First-principles data

1. Cd<sub>4</sub>HgTe<sub>5</sub> (R3m): DFT (r2SCAN) formation energy per atom -0.49 eV atom⁻¹
2. Ta6AlSn (Pm-3): DFT (r2SCAN) formation energy per atom -0.11 eV atom⁻¹
3. MoP (P-6m2): hybrid DFT (HSE06) (remark: doubtful: it includes the strain energy of another functional's geometry) formation energy per atom -0.74 eV atom⁻¹
4. TiMoPtAl<sub>5</sub> (Pmm2): DFT-PBEsol formation energy per atom -0.49 eV atom⁻¹
5. silver indium telluride (R3m): r²SCAN+SOC formation energy per atom -0.31 eV atom⁻¹ [experimental value: AgInTe2 (I-42d): formation enthalpy = -123 kJ/mol]
6. Zn<sub>2</sub>HfTiN<sub>4</sub> (P2/m): hybrid DFT (HSE06) formation energy per atom -0.89 eV atom⁻¹
7. Pt<sub>2</sub>Si<sub>3</sub> (P6<sub>3</sub>/mmc): DFT-PBEsol formation energy per atom -0.59 eV atom⁻¹
8. Zn<sub>6</sub>HfO<sub>8</sub> (Fm-3m): DFT-PBEsol formation energy per atom -1.68 eV atom⁻¹